First-principles data

crystal & symmetry & functional & states at the Fermi level per eV per atom of its element (Ti 3d) & states at the Fermi level per eV per atom of its element (Co 3d) & states at the Fermi level per eV per atom of its element (Zn 3d) \\
\hline
Co1 Ti6 Zn5 & No. 71 & DFT (r2SCAN) & 0.70 & 0.13 & 0.010 \\